DFT results

Crystal	Symmetry	System	Theory	Remark	Defect formation energy [eV]
ZrY2MgO6	P2_1/c, #14	neutral vacant O site (site 3 of 3), relative to the pure elements, supercell of 40 atoms	DFT-LDA	doubtful: it includes the strain energy of another functional's geometry	7.22
IrCuK2H6	P-3m1, #164	neutral vacant Cu site, relative to the pure elements, supercell of 60 atoms	DFT (PBEsol)	doubtful: the cell's symmetry or starting geometry may have kept it from a lower structure	1.08
ZnCuTi6	P4/mmm, #123	neutral vacant Ti site (next to 8 Ti and 4 Zn), relative to the pure elements, supercell of 32 atoms	DFT (PBEsol)	-	2.22
cesium tin fluoride	Pnma, #62	neutral vacant F site (site 1 of 3), relative to the pure elements, supercell of 40 atoms	r2SCAN meta-GGA	-	5.26
HgCd2Mg3S6	Cm, #8	neutral vacant Mg site (site 2 of 3), relative to the pure elements, supercell of 36 atoms	DFT (PBEsol)	-	5.73
AlHf2Si2	Immm, #71	neutral vacant Al site, relative to the pure elements, supercell of 30 atoms	TM	doubtful: it includes the strain energy of another functional's geometry	0.89
Ru3Mn3V2	R3m, #160	neutral vacant Mn site (next to 1 Mn, 7 Ru and 6 V), relative to the pure elements, supercell of 32 atoms	DFT (PBEsol)	doubtful	1.54
La8As4PSe3	R-3m, #166	neutral vacant As site (site 1 of 2), relative to the pure elements, supercell of 32 atoms	DFT (PBEsol)	-	3.74